Calculated properties

Compound  Symmetry  Method  K0 [GPa]
Rb2MnO4 (rubidium manganate)  Pnma  r2SCAN+U  28
TiCl3 (titanium(III) chloride)  C2/c  r2SCAN+U+rVV10  18
Ca2Zn3Sn6  Cmcm  r2SCAN meta-GGA  51
Ni2TaZr3  Fmm2  r2SCAN meta-GGA  146
Rh3Si4  Pnma  r2SCAN meta-GGA  196
monoclinic copper germanium sulfide  -  r2SCAN meta-GGA  82
CuPt4CoFe2  P4mm  r2SCAN meta-GGA  220
V4SiTe4S4  F-43m  r2SCAN meta-GGA  42